{"compound": "free film of θ (C2/m) Al2O3", "system": "with water at a chemical potential of -1.5 eV from a free molecule's energy at 0 K, from bulk and surface energies alone", "method": "PBEsol on r2SCAN+rVV10 geometries", "remark": "the same calculation in r2SCAN+rVV10 missed its lab check", "thickness below which it is more stable than the α (corundum, R-3c) phase (at that phase's density) [nm]": 2.2}